{"compound": "clean GaAs(001)-β2(2×4)", "system": "neutral Bi atom on As's site, 2.55 nm² cell", "method": "r2SCAN+rVV10", "average Bi–host bond length in the topmost atomic layer [Å]": 2.75, "mean length of the Bi atom's bonds to the host (in the third atomic layer (a fourfold site)) [Å]": 2.72, "mean length of the Bi atom's bonds to the host (in the third atomic layer (a threefold site next to one anion)) [Å]": 2.75, "mean length of the Bi atom's bonds to the host in the fifth atomic layer [Å]": 2.67, "mean length of the Bi atom's bonds to the host (in the seventh atomic layer) [Å]": 2.65}